Calculated properties

NiAs-type magnesium telluride in P6<sub>3</sub>/mmc by HSE06+D3 -> density 4.945 g cm⁻³, average nearest-neighbor distance ⟨d<sub>NN</sub>⟩ 2.944 angstrom, cell length a 4.168 angstrom, closest interatomic contact involving magnesium 2.944 angstrom [observed: MgTe (wurtzite, P63mc): density = 3.85 g/cm³]
MoV<sub>2</sub>C in Cmcm by r²SCAN -> density 7.721 g cm⁻³, average nearest-neighbor distance ⟨d<sub>NN</sub>⟩ 2.213 angstrom, cell length a 3.039 angstrom, unit-cell parameter b 8.720 angstrom, unit-cell edge length c 6.811 angstrom, average Mo-site bond length (15 nearest neighbors) 2.724 angstrom
YbSb2O4I in P4/mmm by r²SCAN -> density 7.607 g cm⁻³, average nearest-neighbor distance ⟨d<sub>NN</sub>⟩ 2.304 angstrom, cell length a 3.753 angstrom, unit-cell edge length c 9.413 angstrom, average Sb-site bond length (4 nearest neighbors) 2.085 angstrom
ZnAlGaSe<sub>2</sub>Te<sub>2</sub> in C2 by GGA-PBEsol -> density 5.089 g cm⁻³, average nearest-neighbor distance ⟨d<sub>NN</sub>⟩ 2.489 angstrom, cell length a 8.029 angstrom, unit-cell parameter b 11.25 angstrom, unit-cell edge length c 5.765 angstrom, β (conventional cell) 133.9 °
Cr<sub>7</sub>Sn in Pm-3 by r²SCAN -> density 7.937 g cm⁻³, average nearest-neighbor distance ⟨d<sub>NN</sub>⟩ 2.153 angstrom, cell length a 4.657 angstrom, average Sn-site bond length (12 nearest neighbors) 2.680 angstrom
ZrTiVN3 in P-3m1, P-3m1 order with 33% unlike pairs by r²SCAN -> density 6.375 g cm⁻³, average nearest-neighbor distance ⟨d<sub>NN</sub>⟩ 2.140 angstrom, cell length a 3.066 angstrom, unit-cell edge length c 14.85 angstrom
FeAuAs4 in P2/m by GGA-PBEsol -> density 8.722 g cm⁻³, average nearest-neighbor distance ⟨d<sub>NN</sub>⟩ 2.342 angstrom, cell length a 4.941 angstrom, unit-cell parameter b 3.560 angstrom, unit-cell edge length c 5.980 angstrom, β (conventional cell) 90.05 °
C<sub>6</sub>BrI<sub>2</sub>N<sub>3</sub>O<sub>6</sub> in C2 by rVV10 -> density 2.782 g cm⁻³, average nearest-neighbor distance ⟨d<sub>NN</sub>⟩ 1.427 angstrom, cell length a 12.11 angstrom, unit-cell parameter b 9.656 angstrom, unit-cell edge length c 5.580 angstrom, β (conventional cell) 95.74 °